First-principles data

TiPdZn₂ (P4/mmm, no. 123) by DFT-PBEsol => formation energy -0.35 eV/atom
Sn₂WMoS₈ (Pmm2, no. 25), uniaxial [100] strain of +1.5% by PBE+D3(BJ) => density of electronic states g(E) within roughly 0.4 eV on either side of the Fermi level 0.316 states/eV per atom, strain energy Es 1.450 meV atom⁻¹, axial stress under uniaxial loading (tensile positive) 1.728 GPa
LaTaTe (P4/nmm), at 2 GPa by MACE-MPA-0 (machine-learned potential) => volume per atom 28.7 Å^3/atom
CdZnPt₂F₁₂ (P1̄, no. 2), biaxially strained by -4.5% in the (001) plane by DFT-PBE (remark: doubtful) => electron band mass 2.51 m_0
TiTa₂NbO₈ (Cmmm, no. 65) by DFT (LDA) (remark: doubtful: it includes the strain energy of another functional's geometry) => formation energy -3.07 eV/atom
Cd₅HgS₆ (Cm, no. 8), biaxially strained by +1% in the (001) plane by Stillinger-Weber (force field) => strain energy Es 2.053 meV atom⁻¹, average of the two in-plane principal stresses (tension taken as positive) 1.306 GPa
Hf₃V₂Te₁₀ (P3̄m1, no. 164) by PBE+D3(BJ) => volume per atom 26.4 Å^3/atom
Pd4GeSi (Pmn21) by DFT-PBEsol => formation energy -0.66 eV/atom
Ga₃AlB₂N₆ (Cm, no. 8), under 2.5 GPa by r²SCAN+D3(BJ) => relative volume change -10.86 %
HfPtSe₄ (P2/m, no. 10), biaxially strained by +3% in the (100) plane by PBE+D3(BJ) => volume per atom 23.0 Å^3/atom
GaAlNP (P3m1, no. 156) by DFT-PBE => unit-cell edge length a 3.491 Å, lattice parameter c 5.858 Å, D_calc 3.806 g/cc, mean NN distance 2.080 Å, minimum distance from Al to its nearest neighbors 2.065 Å, maximum first-shell bond length around aluminum 2.065 Å
YF₃ (Pm3̄m, no. 221) by DFT-PBE => polycrystalline Poisson's ratio ν (Hill average) 0.324
MnCl₂ (P3̄m1, no. 164) by rev-vdW-DF2 (remark: not the ground state) => net spin moment 1.67 μB/atom
TiMoCo₆ (P6̄m2, no. 187) by SevenNet-l3i5 (machine-learned potential) => formation energy -0.20 eV/atom
MgZnO₂ (Pmc2₁, no. 26), uniaxial [100] strain of -0.8% by rigid-ion Morse (force field) => volume per atom 11.8 Å^3/atom
FePO₄ (Cmcm, no. 63), FM spin arrangement by DFT-PBEsol => net spin moment 0.81 μB/atom